DFT results

| Crystal | System | Method | Remark | Result |
|---|---|---|---|---|
| slab model of the orthorhombic Pca21 HfO$_2$ (001) surface (free-standing, 4 cation layers) | polar axis along c, 1×2 supercell, 1 O²⁻ transferred from the negative to the positive surface per 52 Å² | one-shot HSE06 on r2SCAN+rVV10 orbitals and geometries | not checked against measurements; it may have no barrier to the lower form; only metastable; the k-mesh can miss a band edge | ionisation energy (polarization's positive face) 7.29 eV; ionisation energy (polarization's negative face) 8.17 eV; electron affinity (polarization's positive face) 2.76 eV; electron affinity (polarization's negative face) 3.64 eV; calculated band gap (counting any surface states) 4.53 eV |
| substrate-free ZrO$_2$ film 6 cation layers thick, cut parallel to the (001) plane of the antipolar Pbca crystal | indexed on a 10.1 × 5.3 × 5.1 Å cell, bare, doped with 2 N for O and 1 O vacancy per 53 Å² cell, dopants in the second cation layer | one-shot HSE06 on r2SCAN+rVV10 orbitals and geometries | not checked against measurements; includes a lasting rearrangement of the host; includes a move of the O vacancy to the surface; the k-mesh can miss a band edge | ionisation energy (face near the dopants) 8.03 eV; ionisation energy (far face) 7.31 eV; electron affinity (face near the dopants) 3.39 eV; electron affinity (far face) 2.68 eV; calculated band gap (counting any surface states) 4.63 eV |